First-principles data

Crystal; Symmetry; System; Method; Ionization potential (IP) [eV]
Y3CuSiS7; P63; (11-20) surface, top layer Y, then YS, from the bulk band edges; DFT-HSE06; 5.0
Sr3CuPtO6; C2/c; (001) surface, ending in O over SrCu, from the bulk band edges; DFT-r2SCAN; 4.1
CsNiI3; P63/mmc; (10-11) surface, ending in I (out of CsI) over Ni, CsI and 2 I, from the bulk band edges; r2SCAN+U+rVV10; 5.8
CuZn(OH)3Cl; P21/m; (10-1) surface, ending in Zn over Cl, from the bulk band edges; r2SCAN+rVV10; 6.2
ZnSO4; Cmcm; (1 1 0) surface, top layer O, then S and 2 O, from the bulk band edges; DFT-HSE06; 11.2
BaSb2F12; P-1; (0 0 1) surface, top layer F, then F and F, from the bulk band edges; DFT-HSE06; 12.5
BaSn3O4; P-62c; (21-30) surface, top layer Sn (out of Sn2O2), then Sn and BaO, from the bulk band edges; DFT-HSE06; 4.6
Ca3MgTe4; Cmmm; (0 1 0) surface, top layer CaMgTe2, then Ca2Te2, from the bulk band edges; DFT-HSE06; 5.2
Bi2Cu2O2TeSe; P4mm; (1 0 0) surface, top layer BiCuOSe, then BiCuOTe, from the bulk band edges; DFT-r2SCAN; 4.0
triple perovskite Ba3NiNb2O9; -; (01-12) surface, top layer half a plane of O, then Ba, from the bulk band edges; r2SCAN+U; 5.6
C12H8AgN2O4; P21/c; (0 1 0) surface, top layer H (out of CH), then N, half a plane of C, O (out of CO), H, half a plane of C, C (out of CO), half a plane of C, C, C (out of CH) and H, from the bulk band edges; DFT-HSE06; 7.6
Ba2YInSe5; Cmc21; (100) surface, ending in half a plane of Ba2YInSe5 over Ba2YInSe5, from the bulk band edges; DFT-HSE06; 5.3
GaSbS3; Pnma; (1 1 1) surface, top layer S, then Sb, S and S, from the bulk band edges; DFT-HSE06; 6.7
BiZrO4; P-1; (0 0 1) surface, top layer O, then BiO, from the bulk band edges; DFT-r2SCAN; 6.2
C10H12Br4N2Pb; C2/m; (1 1 0) surface, top layer PbBr2, then 2 H, from the bulk band edges; r2SCAN+rVV10; 5.9
wolframite-type MgMoO4; P2/c; (001) surface, ending in O over O, from the bulk band edges; DFT-r2SCAN; 8.3